When a neutral Si vacancy (site 2 of 5) in Ge4Si7C (R3) (24-atom cell) is calculated with rev-vdW-DF2 (remark: doubtful: the moment doesn't fit the electron count, so bands are partly filled on this k-mesh), the net μ_spin per cell is 0.520 μ_B and the maximum site-projected spin moment is 0.099 μ_B.

We ran r2SCAN+rVV10 on V3SiC (No. 63) and found that its average volume per atom is 11.4 Å³ per atom.

We ran r2SCAN+rVV10 on the (101) facet of NaTlO2 (No. 141) (8.5 Å film) and found that its conduction band minimum below the vacuum level is 3.53 eV.

We ran AM05 on the (110) facet of Mg4ScZn5 (No. 123) (4.6 Å film) (remark: doubtful: it includes the strain energy of another functional's geometry) and found that its E_surf is 1.08 J/m².

When the (100) surface of LiAuS2 (C2/m) (13.4 Å film) is calculated with HSE06 (remark: doubtful: two programs disagree under PBEsol), the min. internuclear distance is 2.350 Å.

We ran BLYP on Pb on the Bi site in Ti6NbBi (No. 38) (1 in 4) (remark: doubtful: it includes the strain energy of another functional's geometry) and found that its energy of substitution is 0.09 eV.

When S on the O site in CaNi3O4 (No. 223) (1 in 16) is calculated with r²SCAN, the energy of substitution is 3.00 eV.

When In on the Ge site (site 8 of 9) in Ge9Si7 (No. 8) (1 in 18) is calculated with PET-OMAD-S (machine-learned potential), the energy of substitution is 0.71 eV.